Relaxed structures from a DFT study of interstitial H at the (110) twin boundary in monoclinic HfO2

They can include metastable forms and reference structures, such as a clean host or a free molecule. Learned potentials proposed many of the starting structures, and made any amorphous part.

A periodic cell (HHf108O216, charge -1), relaxed in r2SCAN:
325
Lattice="9.7484 7.2311 0 -6.1364 7.2311 0 0 0 32.7046" pbc="T T T"
O -2.197 8.016 -0.003
O 3.101 8.006 -0.003
Hf -3.852 6.642 0.104
Hf 1.449 6.628 0.101
Hf 6.739 6.636 0.097
O 0.405 8.313 0.318
O 5.701 8.328 0.343
O 1.252 1.102 0.351
O -0.059 6.225 1.714
O 5.232 6.247 1.714
O 4.397 13.484 1.729
Hf -0.364 0.782 1.819
O -2.714 6.293 1.768
O 2.586 6.274 1.776
O 7.873 6.3 1.768
Hf -1.201 8.002 1.823
Hf 4.082 8.002 1.819
O 2.464 3.138 1.897
O -0.964 10.107 1.905
O 4.311 10.113 1.946
O 1.651 10.362 1.858
O 6.912 10.369 1.887
O -0.139 2.882 1.956
Hf -1.32 4.565 2.028
Hf 3.138 11.808 2.02
Hf 3.986 4.559 2.071
O 0.42 8.239 3.171
O 5.664 8.265 3.225
O 1.216 1.034 3.252
Hf -3.916 6.527 3.473
Hf 1.376 6.497 3.46
Hf 6.649 6.512 3.452
Hf 1.375 3.044 3.623
O -2.239 7.839 3.647
O 3.062 7.827 3.65
O 8.352 7.851 3.636
Hf 0.544 10.265 3.588
Hf 5.801 10.274 3.599
O -2.508 4.746 3.811
O 0.13 4.744 3.789
O 5.44 4.755 3.754
O 1.962 11.98 3.814
O 4.58 11.984 3.785
O 2.818 4.697 3.859
O -0.822 9.724 5.059
O -0.046 2.584 5.287
O 2.599 2.611 5.317
O 4.404 9.807 5.288
O 1.759 9.851 5.263
O 7.044 9.871 5.263
O 6.742 6.939 5.429
Hf -1.283 4.349 5.514
O 1.472 6.831 5.454
O -3.82 6.872 5.471
Hf 3.172 11.557 5.523
Hf 4.099 4.266 5.631
Hf 3.139 8.126 5.687
Hf 8.438 8.148 5.662
Hf -2.127 8.19 5.709
O -1.194 6.356 5.886
O 4.113 6.357 5.933
O 3.239 13.589 5.921
O 5.893 4.677 6.614
O 0.338 4.551 6.818
O 4.878 11.826 6.764
Hf 1.36 2.818 7.037
Hf 0.425 10.016 7.01
Hf 5.815 10.042 7.023
H -1.594 10.15 7.019
Hf -4.819 6.604 7.215
Hf 0.503 6.554 7.213
Hf 5.781 6.627 7.199
O -2.247 4.064 7.301
O 2.879 4.296 7.295
O 2.244 11.248 7.304
O 0.095 1.133 7.429
O -0.694 8.23 7.44
O 4.546 8.38 7.437
O -3.392 8.326 7.494
O 1.909 8.304 7.463
O 7.202 8.333 7.467
O 4.385 6.115 8.916
O -3.57 6.16 8.883
O 1.708 6.185 8.928
O 7.027 6.17 8.875
O 3.533 13.345 8.921
O -0.925 6.096 8.958
O 5.826 10.438 9.046
O 0.501 10.461 9.02
O 1.391 3.183 9.063
Hf -2.128 7.875 9.12
Hf 3.151 7.881 9.119
Hf 8.458 7.878 9.117
Hf -2.196 4.442 9.314
Hf 3.079 4.458 9.31
Hf 2.251 11.668 9.283
O -1.26 2.658 9.587
O -2.113 9.899 9.574
O 3.169 9.882 9.608
O 0.39 0.887 10.422
O -0.447 8.136 10.42
O 4.847 8.124 10.414
Hf -4.793 6.34 10.664
Hf 0.492 6.35 10.68
Hf 5.798 6.344 10.656
Hf 0.45 2.902 10.837
Hf -0.4 10.148 10.82
Hf 4.899 10.135 10.829
O -3.099 7.606 10.898
O 2.194 7.614 10.912
O 7.486 7.612 10.895
O -3.403 4.621 11.088
O 1.886 4.624 11.093
O -0.754 4.66 11.078
O 4.535 4.678 11.064
O 1.045 11.849 11.075
O 3.698 11.9 11.056
O 1.702 2.488 12.515
O 0.859 9.725 12.509
O 6.154 9.722 12.512
O -0.929 2.467 12.561
O -1.771 9.706 12.551
O 3.526 9.705 12.559
Hf -2.142 4.202 12.735
Hf 3.153 4.207 12.734
O -4.714 6.669 12.697
O 0.579 6.675 12.711
O 5.873 6.671 12.693
Hf 2.309 11.435 12.723
Hf -3.017 7.966 12.894
Hf 2.277 7.97 12.9
Hf 7.57 7.964 12.893
O -2.038 6.214 13.127
O 3.255 6.216 13.132
O 2.415 13.445 13.122
Hf 0.519 2.67 14.306
O -0.567 4.395 14.284
O 4.73 4.397 14.276
Hf -0.32 9.904 14.298
Hf 4.973 9.905 14.303
O 3.888 11.628 14.277
O -3.182 4.024 14.476
O 2.115 4.021 14.476
Hf -0.435 6.472 14.53
Hf 4.863 6.471 14.523
O 1.275 11.255 14.47
Hf 4.02 13.7 14.523
O -0.748 1.002 14.644
O -4.226 8.172 14.613
O -1.59 8.238 14.641
O 1.07 8.181 14.621
O 3.708 8.236 14.645
O 6.365 8.173 14.612
O -2.039 6.113 16.007
O 3.259 6.11 16.004
O 2.415 13.341 16.002
O -4.728 6.391 16.346
O 0.571 6.388 16.347
O 5.864 6.39 16.345
Hf -3.087 7.796 16.272
Hf 2.214 7.794 16.273
Hf 7.506 7.794 16.27
O 0.991 2.77 16.367
Hf -2.662 4.178 16.433
Hf 2.632 4.178 16.433
O 0.144 10.012 16.363
O 5.444 10.004 16.366
Hf 1.789 11.41 16.43
O -1.617 2.493 16.715
O -2.46 9.724 16.717
O 2.834 9.725 16.716
O -3.804 4.555 18.096
O -1.168 4.616 18.074
O 1.491 4.554 18.096
O 4.127 4.616 18.074
O 0.65 11.787 18.096
O 3.285 11.847 18.073
Hf -0.014 2.852 18.18
O -3.602 7.634 18.236
O 1.693 7.635 18.236
O 6.989 7.634 18.235
Hf -0.855 10.084 18.178
Hf 4.439 10.084 18.178
O -0.144 0.778 18.444
Hf -5.197 6.284 18.398
Hf 0.098 6.284 18.399
Hf 5.393 6.284 18.397
O -0.985 8.009 18.444
O 4.308 8.009 18.441
O -1.621 2.594 19.591
O -2.462 9.826 19.591
O 2.833 9.825 19.591
Hf -2.601 4.345 19.811
Hf 2.694 4.345 19.812
Hf 1.853 11.576 19.81
O 0.996 3.05 20.013
Hf -2.569 7.815 19.973
Hf 2.726 7.815 19.973
Hf 8.021 7.814 19.972
O 0.154 10.281 20.013
O 5.449 10.281 20.012
O -4.022 6.097 20.198
O -1.358 6.081 20.159
O 1.273 6.097 20.198
O 3.937 6.081 20.159
O 6.568 6.098 20.198
O 3.096 13.312 20.16
O -3.836 8.228 21.623
O 1.458 8.228 21.622
O 6.753 8.227 21.622
O -0.346 1.043 21.655
O -1.187 8.274 21.655
O 4.108 8.274 21.655
O -2.693 3.981 21.812
O 2.602 3.982 21.813
O 1.76 11.213 21.813
Hf -5.279 6.509 21.873
Hf 0.016 6.509 21.873
Hf 5.31 6.509 21.872
Hf 0.91 2.719 22.039
Hf 0.069 9.951 22.038
Hf 5.364 9.951 22.038
O -0.04 4.498 22.299
O 5.255 4.498 22.3
O 4.414 11.729 22.3
O -1.704 6.26 23.117
O 3.59 6.26 23.117
O 2.749 13.491 23.117
Hf -2.634 8.047 23.395
Hf 2.661 8.047 23.395
Hf 7.956 8.047 23.395
Hf -1.737 4.253 23.591
Hf 3.558 4.254 23.592
Hf 2.716 11.485 23.591
O -4.355 6.812 23.662
O 0.939 6.812 23.662
O 6.234 6.812 23.662
O -0.524 2.487 23.782
O 2.124 2.533 23.83
O -1.365 9.719 23.783
O 3.93 9.719 23.782
O 1.282 9.764 23.83
O 6.577 9.764 23.829
O -3.01 4.688 25.236
O 2.285 4.689 25.238
O 1.444 11.919 25.238
O -0.361 4.734 25.276
O 4.934 4.734 25.277
O 4.092 11.965 25.277
O -2.668 7.639 25.403
O 2.627 7.639 25.403
O 7.922 7.639 25.402
Hf 0.853 2.967 25.488
Hf 0.011 10.199 25.488
Hf 5.306 10.199 25.487
Hf -4.389 6.404 25.678
Hf 0.905 6.404 25.678
Hf 6.2 6.405 25.678
O 0.819 0.961 25.946
O -0.022 8.193 25.947
O 5.272 8.193 25.947
O -0.858 2.721 26.748
O 3.596 9.953 26.749
O -1.698 9.952 26.751
Hf -1.799 4.5 27.037
Hf 3.495 4.5 27.039
Hf 2.653 11.731 27.038
Hf -1.744 7.944 27.2
Hf 3.55 7.945 27.199
Hf 8.845 7.944 27.198
O 1.796 3.249 27.263
O 0.954 10.482 27.264
O 6.247 10.484 27.262
O -3.183 6.226 27.444
O -0.54 6.177 27.404
O 2.112 6.227 27.444
O 4.754 6.178 27.404
O 7.407 6.226 27.443
O 3.914 13.408 27.405
O 0.471 1.154 28.894
O -3.004 8.366 28.864
O -0.369 8.384 28.897
O 2.29 8.368 28.863
O 4.923 8.387 28.896
O 7.585 8.37 28.859
O -1.871 4.151 29.052
O 3.422 4.154 29.055
Hf -4.456 6.64 29.099
Hf 0.838 6.639 29.099
Hf 6.131 6.64 29.097
O 2.582 11.383 29.055
Hf 1.719 2.875 29.278
Hf 0.875 10.108 29.279
Hf 6.17 10.107 29.276
O 0.744 4.628 29.48
O 6.04 4.632 29.481
O 5.2 11.862 29.486
O -0.765 6.433 30.558
O 4.531 6.439 30.559
O 3.69 13.669 30.559
Hf -1.814 8.173 30.662
Hf 3.477 8.175 30.657
Hf 8.774 8.177 30.654
O -3.43 6.837 30.828
O 1.869 6.83 30.825
O 7.161 6.842 30.823
Hf -0.872 4.372 30.891
Hf 4.417 4.378 30.899
Hf 3.576 11.609 30.895
O 0.286 2.607 30.999
O 2.916 2.671 31.006
O -0.563 9.843 30.997
O 4.735 9.842 31.003
O 2.071 9.903 31.011
O 7.368 9.904 31.004
O 6.007 4.748 32.348
O 0.714 4.738 32.353
O 5.161 11.974 32.368
Hf 1.779 3.066 32.68
O -1.911 4.524 32.684
O 3.385 4.525 32.69
O 8.396 8.022 32.699
Hf 0.914 10.289 32.676
Hf 6.221 10.29 32.674
O 2.53 11.786 32.673

A periodic cell (HHf108O216, charge -1), relaxed in r2SCAN:
325
Lattice="9.7484 7.2311 0 -6.1364 7.2311 0 0 0 32.7046" pbc="T T T"
O -2.258 8.075 0.005
O 3.041 8.073 0.007
O 8.334 8.074 0.008
Hf -3.901 6.67 0.079
Hf 1.399 6.668 0.08
Hf 6.692 6.67 0.082
O 1.19 1.123 0.348
O 0.352 8.351 0.346
O 5.646 8.354 0.351
O -0.097 6.225 1.711
O 5.197 6.229 1.708
O -2.757 6.282 1.731
O 2.538 6.29 1.739
O 7.832 6.29 1.74
O 4.353 13.457 1.707
Hf -0.414 0.76 1.83
Hf -1.253 7.99 1.823
Hf 4.041 7.993 1.829
O 2.331 3.213 1.876
O 1.491 10.442 1.876
O 6.783 10.442 1.882
Hf 3.929 4.561 2.047
O -0.285 2.833 2.08
Hf -1.369 4.559 2.055
O -1.124 10.067 2.072
O 4.17 10.065 2.08
Hf 3.087 11.789 2.051
O 1.195 1.016 3.22
O 0.351 8.249 3.224
O 5.646 8.249 3.23
Hf -3.965 6.492 3.452
Hf 1.33 6.496 3.458
Hf 6.627 6.498 3.459
Hf 1.294 3.025 3.619
O -2.266 7.786 3.643
Hf 0.452 10.261 3.618
Hf 5.75 10.259 3.63
O 3.027 7.792 3.656
O 8.324 7.79 3.66
O -2.548 4.738 3.845
O 2.745 4.744 3.838
O 0.082 4.758 3.802
O 5.377 4.765 3.792
O 1.905 11.973 3.841
O 4.533 11.989 3.794
O -0.088 2.553 5.289
O 2.562 2.607 5.259
O -0.935 9.803 5.274
O 1.714 9.842 5.264
O 4.362 9.793 5.296
O 7.014 9.845 5.277
O -3.884 6.849 5.441
Hf -1.289 4.314 5.532
Hf 3.997 4.329 5.516
O 1.409 6.857 5.455
O 6.708 6.852 5.458
Hf 3.16 11.559 5.524
Hf -2.181 8.112 5.673
Hf 3.104 8.123 5.689
Hf 8.398 8.118 5.697
O -1.243 6.327 5.934
O 4.056 6.344 5.932
O 3.211 13.569 5.94
O 4.89 11.811 6.744
O 0.425 4.564 6.778
O 5.708 4.574 6.766
Hf 1.368 2.773 7.042
Hf 0.506 10.02 7.038
Hf 5.808 10.025 7.07
Hf -4.84 6.581 7.234
Hf 0.439 6.588 7.233
Hf 5.737 6.585 7.236
O -2.19 4 7.333
O 3.056 4.047 7.29
O 2.233 11.255 7.306
O 0.062 1.116 7.437
O -3.398 8.277 7.425
O 4.526 8.349 7.432
O -0.764 8.367 7.395
O 1.881 8.302 7.47
O 7.168 8.293 7.478
O 1.703 6.136 8.858
O 4.352 6.099 8.923
O 6.993 6.129 8.886
O -3.598 6.157 8.89
O -0.995 6.232 8.913
O 3.513 13.313 8.915
O 5.816 10.445 9.048
O 1.568 2.934 9.058
Hf -2.192 7.909 9.139
Hf 3.13 7.858 9.137
O 0.558 10.398 9.051
Hf 8.414 7.835 9.153
H -0.096 4.311 9.332
Hf -2.115 4.446 9.342
Hf 3.087 4.413 9.316
Hf 2.244 11.651 9.33
O -2.028 9.911 9.534
O 3.181 9.868 9.588
O -1.447 2.553 9.739
O 0.333 0.874 10.42
O 4.82 8.104 10.432
O -0.495 8.106 10.467
Hf 0.438 6.272 10.643
Hf 0.348 2.965 10.721
Hf -4.828 6.336 10.666
Hf 5.757 6.314 10.691
Hf -0.406 10.113 10.839
Hf 4.887 10.137 10.829
O 7.453 7.522 10.923
O -3.162 7.632 10.899
O 2.13 7.59 10.881
O 1.848 4.62 11.035
O -3.449 4.611 11.09
O 4.493 4.646 11.066
O 1.015 11.822 11.09
O 3.655 11.886 11.065
O -0.867 4.738 11.294
O 1.629 2.534 12.494
O 0.818 9.717 12.542
O 6.097 9.714 12.539
O -0.993 2.477 12.6
O -1.82 9.719 12.564
O 3.479 9.71 12.568
Hf 3.072 4.187 12.73
O -4.751 6.634 12.703
O 0.551 6.622 12.706
O 5.845 6.61 12.716
Hf -2.234 4.197 12.764
Hf 2.258 11.419 12.754
Hf 2.227 7.935 12.879
Hf -3.064 7.965 12.892
Hf 7.548 7.95 12.9
O 3.233 6.197 13.1
O 2.397 13.428 13.127
O -2.108 6.223 13.181
Hf 0.461 2.673 14.282
Hf -0.368 9.897 14.326
Hf 4.922 9.886 14.333
O 4.583 4.348 14.4
O 3.745 11.579 14.411
O -3.343 4.104 14.493
O 1.98 4.096 14.455
O -0.729 4.353 14.453
Hf 4.813 6.448 14.534
Hf -0.487 6.46 14.53
O 1.144 11.328 14.465
Hf 3.979 13.691 14.534
O -0.783 0.984 14.637
O -4.274 8.189 14.575
O -1.629 8.237 14.638
O 1.026 8.169 14.584
O 3.664 8.209 14.623
O 6.323 8.163 14.583
O 3.197 6.13 16.001
O -2.093 6.151 16.035
O 2.359 13.367 16.01
Hf 2.164 7.822 16.248
Hf -3.137 7.835 16.251
Hf 7.457 7.827 16.255
O 1.068 2.704 16.367
Hf -2.598 4.173 16.378
Hf 2.672 4.166 16.375
O 0.509 6.448 16.356
O 5.801 6.442 16.358
O -4.788 6.458 16.356
O 0.227 9.937 16.373
O 5.535 9.905 16.384
Hf 1.844 11.403 16.381
O -1.555 2.483 16.709
O -2.399 9.725 16.703
O 2.903 9.719 16.687
O -3.755 4.559 18.044
O 1.537 4.56 18.049
O -1.121 4.619 18.059
O 4.166 4.624 18.057
O 0.697 11.79 18.051
O 3.329 11.851 18.053
Hf 0.034 2.853 18.157
O -3.555 7.633 18.232
O 1.745 7.625 18.228
O 7.038 7.62 18.234
Hf -0.812 10.09 18.166
Hf 4.488 10.084 18.161
Hf -5.162 6.287 18.4
Hf 0.129 6.289 18.395
Hf 5.425 6.286 18.402
O -0.079 0.793 18.499
O -0.919 8.03 18.5
O 4.374 8.024 18.498
O -1.589 2.599 19.575
O -2.429 9.834 19.576
O 2.863 9.831 19.57
Hf -2.559 4.354 19.776
Hf 2.732 4.357 19.777
Hf 1.894 11.586 19.779
O 1.03 3.078 20.002
Hf -2.522 7.824 19.957
Hf 2.772 7.822 19.957
Hf 8.069 7.823 19.959
O 0.187 10.312 20.004
O 5.482 10.311 20
O -3.974 6.094 20.193
O -1.315 6.078 20.159
O 1.32 6.096 20.193
O 3.98 6.077 20.162
O 6.616 6.092 20.198
O 3.141 13.306 20.16
O -3.796 8.235 21.613
O 1.498 8.236 21.612
O 6.793 8.236 21.613
O -0.303 1.053 21.653
O -1.145 8.286 21.653
O 4.15 8.286 21.651
O -2.638 3.981 21.792
O 2.656 3.982 21.793
O 1.817 11.21 21.793
Hf -5.234 6.518 21.857
Hf 0.059 6.518 21.856
Hf 5.355 6.518 21.858
Hf 0.957 2.732 22.017
Hf 0.115 9.963 22.019
Hf 5.41 9.963 22.018
O 0.013 4.51 22.306
O 5.31 4.511 22.309
O 4.468 11.741 22.307
O -1.662 6.27 23.109
O 3.633 6.27 23.11
O 2.791 13.501 23.109
Hf -2.59 8.058 23.378
Hf 2.705 8.058 23.378
Hf 8 8.058 23.378
Hf -1.696 4.264 23.568
Hf 3.599 4.264 23.569
Hf 2.758 11.495 23.569
O -4.312 6.824 23.653
O 0.983 6.824 23.653
O 6.278 6.824 23.654
O -0.482 2.498 23.779
O 2.167 2.543 23.818
O -1.324 9.729 23.78
O 3.971 9.729 23.779
O 1.325 9.774 23.82
O 6.62 9.775 23.818
O -2.967 4.699 25.226
O 2.328 4.699 25.226
O 1.486 11.93 25.227
O -0.319 4.744 25.273
O 4.975 4.744 25.274
O 4.134 11.975 25.274
O -2.624 7.65 25.394
O 2.671 7.65 25.394
O 7.966 7.65 25.394
Hf 0.893 2.978 25.464
Hf 0.052 10.209 25.465
Hf 5.347 10.209 25.465
Hf -4.346 6.416 25.661
Hf 0.949 6.416 25.661
Hf 6.244 6.416 25.662
O 0.861 0.971 25.939
O 0.02 8.203 25.939
O 5.315 8.203 25.939
O -0.803 2.734 26.756
O -1.645 9.965 26.756
O 3.65 9.965 26.756
Hf -1.753 4.512 27.018
Hf 3.542 4.512 27.017
Hf 2.7 11.743 27.018
O 1.85 3.25 27.243
Hf -1.7 7.954 27.183
Hf 3.594 7.954 27.183
Hf 8.889 7.954 27.184
O 1.008 10.481 27.244
O 6.303 10.481 27.243
O -3.143 6.235 27.434
O -0.498 6.188 27.401
O 2.151 6.235 27.434
O 4.797 6.189 27.401
O 7.447 6.235 27.434
O 3.956 13.419 27.401
O 0.514 1.151 28.897
O -2.958 8.365 28.858
O -0.327 8.382 28.897
O 2.337 8.366 28.858
O 4.968 8.382 28.897
O 7.632 8.365 28.859
O -1.839 4.182 29.043
O 3.456 4.182 29.043
O 2.615 11.413 29.044
Hf -4.411 6.648 29.083
Hf 0.884 6.648 29.084
Hf 6.179 6.649 29.084
Hf 1.757 2.887 29.244
Hf 0.916 10.118 29.245
Hf 6.211 10.118 29.245
O 0.777 4.637 29.465
O 6.072 4.638 29.465
O 5.23 11.869 29.465
O -0.701 6.454 30.613
O 4.594 6.454 30.612
O 3.754 13.685 30.615
Hf -1.784 8.179 30.657
Hf 3.512 8.179 30.658
Hf 8.806 8.179 30.659
O -3.379 6.829 30.82
O 1.915 6.83 30.821
O 7.21 6.83 30.822
Hf -0.83 4.379 30.878
Hf 4.465 4.38 30.877
Hf 3.625 11.61 30.878
O 0.325 2.616 30.982
O 2.96 2.678 30.959
O -0.517 9.847 30.983
O 4.778 9.847 30.983
O 2.119 9.908 30.96
O 7.413 9.907 30.96
O 0.776 4.739 32.338
O 6.069 4.739 32.34
O 5.23 11.969 32.34
Hf 1.819 3.053 32.622
Hf 0.977 10.285 32.623
Hf 6.274 10.284 32.626
O -1.828 4.449 32.694
O 3.462 4.459 32.69
O 2.621 11.688 32.691

A periodic cell (HHf108O216, charge -1), relaxed in r2SCAN:
325
Lattice="9.7484 7.2311 0 -6.1364 7.2311 0 0 0 32.7046" pbc="T T T"
O 3.053 8.047 0.001
O 8.348 8.047 0.008
Hf -3.897 6.655 0.09
Hf 1.403 6.656 0.079
Hf 6.695 6.658 0.102
O 1.202 1.111 0.349
O 0.356 8.337 0.319
O 5.659 8.345 0.354
O -0.099 6.236 1.703
O 5.193 6.241 1.72
O 2.543 6.285 1.732
O 4.357 13.471 1.724
Hf -0.407 0.772 1.832
O -2.758 6.29 1.75
O 7.829 6.296 1.766
Hf -1.253 8.007 1.81
Hf 4.035 7.999 1.846
O 2.38 3.177 1.88
O 1.547 10.41 1.873
O 6.826 10.416 1.896
O -0.233 2.858 2.026
Hf -1.358 4.566 2.05
Hf 3.946 4.561 2.029
O -1.069 10.087 1.963
O 4.22 10.085 2.025
Hf 3.103 11.796 2.04
O 1.194 1.023 3.244
O 5.639 8.247 3.246
O 0.343 8.27 3.174
Hf 1.33 6.525 3.427
Hf -3.952 6.504 3.465
Hf 6.626 6.502 3.477
Hf 1.323 3.041 3.616
O -2.252 7.81 3.648
O 3.003 7.82 3.644
O 8.32 7.837 3.644
Hf 0.501 10.253 3.61
Hf 5.765 10.253 3.632
O 5.416 4.717 3.749
O -2.522 4.751 3.844
O 0.101 4.765 3.786
O 2.76 4.753 3.824
O 1.942 11.975 3.824
O 4.563 11.98 3.796
O -0.059 2.59 5.301
O 2.582 2.618 5.256
O -0.914 9.809 5.282
O 4.37 9.78 5.327
O 7.032 9.85 5.265
O 1.726 9.872 5.267
O 1.306 7.002 5.385
Hf -1.263 4.364 5.528
Hf 4.038 4.353 5.497
O -3.83 6.847 5.46
O 6.829 6.818 5.468
Hf 3.175 11.544 5.522
O 4.274 6.382 5.651
Hf -2.15 8.118 5.689
Hf 8.445 8.13 5.679
Hf 3.073 8.03 5.759
O 3.283 13.589 5.899
O -1.202 6.349 5.962
O 0.486 4.61 6.742
O 5.7 4.609 6.764
O 4.887 11.807 6.776
Hf 1.383 2.803 7.022
Hf 0.493 10.043 7.027
Hf 5.815 10.017 7.023
Hf -4.823 6.589 7.219
Hf 0.58 6.608 7.243
H 2.689 6.644 7.156
Hf 5.777 6.594 7.196
O -2.203 4.029 7.303
O 3.098 4.049 7.295
O 2.208 11.335 7.293
O 0.101 1.127 7.426
O 4.547 8.324 7.435
O -0.764 8.361 7.432
O -3.396 8.314 7.465
O 7.203 8.318 7.456
O 1.801 8.531 7.574
O -0.916 6.111 8.931
O 4.392 6.075 8.919
O -3.56 6.151 8.878
O 7.029 6.18 8.877
O 3.54 13.342 8.923
O 1.388 3.198 9.04
O 1.679 6.128 9.005
O 5.848 10.42 9.04
O 0.497 10.508 9.05
Hf 3.129 7.826 9.05
Hf -2.123 7.868 9.11
Hf 8.459 7.874 9.12
Hf -2.183 4.441 9.312
Hf 3.103 4.434 9.323
Hf 2.258 11.662 9.306
O -1.252 2.651 9.586
O -2.114 9.878 9.602
O 3.186 9.877 9.57
O 0.398 0.881 10.419
O -0.45 8.13 10.423
O 4.827 8.102 10.394
Hf -4.785 6.328 10.664
Hf 0.481 6.348 10.699
Hf 5.795 6.339 10.651
Hf 0.458 2.896 10.831
Hf -0.391 10.141 10.83
Hf 4.89 10.107 10.805
O -3.096 7.594 10.896
O 2.191 7.618 10.9
O 7.482 7.616 10.893
O -3.4 4.61 11.079
O 1.888 4.588 11.111
O -0.756 4.654 11.065
O 4.536 4.666 11.07
O 1.056 11.858 11.095
O 3.702 11.888 11.055
O 1.702 2.466 12.522
O 0.862 9.721 12.514
O 6.153 9.713 12.506
O -0.926 2.468 12.556
O -1.768 9.7 12.563
O 3.53 9.701 12.558
Hf -2.147 4.194 12.728
Hf 3.152 4.194 12.739
O -4.706 6.65 12.697
O 0.596 6.652 12.726
O 5.878 6.664 12.693
Hf 2.313 11.43 12.729
Hf -3.014 7.956 12.89
Hf 2.287 7.959 12.884
Hf 7.572 7.959 12.889
O -2.026 6.206 13.118
O 3.267 6.206 13.127
O 2.424 13.442 13.119
Hf 0.52 2.663 14.305
O -0.581 4.381 14.303
O 4.72 4.384 14.306
Hf -0.316 9.895 14.303
Hf 4.976 9.896 14.295
O 3.878 11.617 14.298
O -3.192 4.028 14.468
O 2.101 4.027 14.474
Hf -0.432 6.462 14.533
Hf 4.866 6.463 14.52
O 1.264 11.263 14.47
Hf 4.023 13.694 14.523
O -0.744 0.997 14.64
O -4.223 8.162 14.608
O -1.586 8.226 14.642
O 1.076 8.178 14.611
O 3.714 8.229 14.64
O 6.37 8.17 14.606
O -2.041 6.11 16.006
O 3.258 6.11 16.004
O 2.415 13.342 16.003
O -4.73 6.396 16.349
O 0.569 6.395 16.349
O 5.863 6.398 16.346
Hf -3.084 7.796 16.266
Hf 2.216 7.797 16.263
Hf 7.508 7.795 16.264
O 1.015 2.751 16.369
Hf -2.647 4.17 16.42
Hf 2.651 4.172 16.423
O 0.17 9.992 16.368
O 5.465 9.989 16.364
Hf 1.807 11.404 16.422
O -1.597 2.489 16.712
O -2.439 9.72 16.713
O 2.856 9.721 16.712
O -3.787 4.553 18.086
O -1.152 4.614 18.07
O 1.508 4.552 18.087
O 4.143 4.614 18.071
O 0.666 11.786 18.087
O 3.301 11.846 18.07
Hf 0.002 2.85 18.174
O -3.585 7.63 18.234
O 1.711 7.631 18.232
O 7.006 7.631 18.233
Hf -0.839 10.082 18.174
Hf 4.455 10.082 18.172
Hf -5.183 6.282 18.396
Hf 0.113 6.283 18.396
Hf 5.407 6.283 18.394
O -0.124 0.778 18.455
O -0.966 8.01 18.454
O 4.329 8.011 18.453
O -1.608 2.593 19.587
O -2.449 9.825 19.588
O 2.846 9.825 19.587
Hf -2.586 4.345 19.802
Hf 2.709 4.345 19.803
Hf 1.868 11.577 19.803
O 1.008 3.054 20.01
Hf -2.554 7.814 19.967
Hf 2.741 7.815 19.966
Hf 8.036 7.814 19.967
O 0.167 10.284 20.01
O 5.461 10.285 20.009
O -4.007 6.095 20.196
O -1.344 6.078 20.159
O 1.288 6.095 20.195
O 3.951 6.079 20.159
O 6.582 6.096 20.196
O 3.109 13.309 20.16
O -3.824 8.228 21.618
O 1.471 8.228 21.618
O 6.766 8.228 21.619
O -0.333 1.044 21.654
O -1.174 8.276 21.654
O 4.121 8.276 21.654
O -2.678 3.98 21.807
O 2.617 3.98 21.807
O 1.775 11.211 21.808
Hf -5.266 6.51 21.866
Hf 0.029 6.51 21.866
Hf 5.324 6.51 21.866
Hf 0.923 2.721 22.031
Hf 0.082 9.952 22.032
Hf 5.377 9.953 22.031
O -0.025 4.5 22.301
O 5.27 4.5 22.3
O 4.428 11.731 22.3
O -1.692 6.262 23.114
O 3.603 6.262 23.114
O 2.761 13.493 23.115
Hf -2.622 8.049 23.388
Hf 2.674 8.049 23.389
Hf 7.968 8.048 23.389
Hf -1.726 4.256 23.584
Hf 3.569 4.256 23.583
Hf 2.727 11.487 23.584
O -4.343 6.814 23.658
O 0.952 6.815 23.658
O 6.246 6.814 23.659
O -0.514 2.489 23.781
O 2.135 2.534 23.826
O -1.355 9.721 23.781
O 3.94 9.721 23.781
O 1.294 9.766 23.826
O 6.588 9.766 23.826
O -3 4.691 25.233
O 2.295 4.692 25.231
O 1.454 11.923 25.233
O -0.351 4.736 25.275
O 4.944 4.737 25.275
O 4.102 11.968 25.275
O -2.658 7.642 25.399
O 2.637 7.642 25.4
O 7.931 7.643 25.4
Hf 0.861 2.969 25.477
Hf 0.021 10.201 25.478
Hf 5.316 10.201 25.479
Hf -4.38 6.408 25.671
Hf 0.915 6.408 25.671
Hf 6.21 6.409 25.673
O 0.827 0.963 25.942
O -0.014 8.195 25.942
O 5.281 8.196 25.943
O -0.842 2.725 26.754
O -1.684 9.956 26.752
O 3.61 9.957 26.752
Hf -1.789 4.503 27.031
Hf 3.507 4.505 27.028
Hf 2.664 11.735 27.031
Hf -1.735 7.947 27.192
Hf 3.56 7.948 27.195
Hf 8.854 7.947 27.195
O 1.811 3.247 27.251
O 0.968 10.48 27.254
O 6.263 10.48 27.255
O -3.176 6.228 27.439
O -0.532 6.18 27.401
O 2.119 6.229 27.439
O 4.763 6.182 27.402
O 7.414 6.23 27.44
O 3.922 13.411 27.403
O 0.479 1.15 28.896
O -2.995 8.363 28.859
O -0.362 8.381 28.895
O 2.3 8.368 28.861
O 4.933 8.386 28.895
O 7.596 8.365 28.863
O 3.424 4.167 29.045
O 2.584 11.398 29.05
O -1.87 4.167 29.05
Hf -4.448 6.641 29.092
Hf 0.847 6.641 29.09
Hf 6.143 6.646 29.095
Hf 1.721 2.879 29.259
Hf 0.881 10.111 29.263
Hf 6.176 10.112 29.265
O 0.745 4.631 29.47
O 6.044 4.635 29.471
O 5.199 11.864 29.475
O -0.743 6.444 30.588
O 4.549 6.447 30.581
O 3.709 13.677 30.591
Hf -1.815 8.174 30.657
Hf 3.481 8.178 30.664
Hf 8.774 8.175 30.664
O -3.417 6.825 30.822
O 1.884 6.825 30.816
O 7.168 6.836 30.83
Hf -0.866 4.375 30.889
Hf 4.427 4.38 30.88
Hf 3.584 11.608 30.89
O 0.288 2.61 30.99
O 2.921 2.672 30.976
O -0.557 9.847 30.984
O 4.742 9.845 30.994
O 2.078 9.908 30.986
O 7.375 9.905 30.986
O 0.73 4.737 32.345
O 6.017 4.747 32.349
O 5.177 11.968 32.36
Hf 1.783 3.057 32.643
Hf 0.927 10.293 32.65
O -1.883 4.485 32.693
O 3.408 4.488 32.678
O -2.253 8.046 32.696
Hf 6.234 10.287 32.656
O 2.559 11.737 32.685
